formula & space group & system & theory & remark & formation energy [eV] \\
\hline
LaTa$_{6}$Sn$_{6}$ & P6/mmm & neutral $\mathrm{V_{Sn}}$ (site 3 of 3), 26 atoms per supercell, pure elements as reference & DFT-PBEsol & - & 3.7 \\
PtAg$_{7}$ & Fm$\bar{3}$m & neutral $\mathrm{V_{Ag}}$ (next to 10 Ag and 2 Pt), Pt-rich limit, 32-atom supercell & hybrid DFT (HSE06) & doubtful: it includes the strain energy of another functional's geometry & 0.9 \\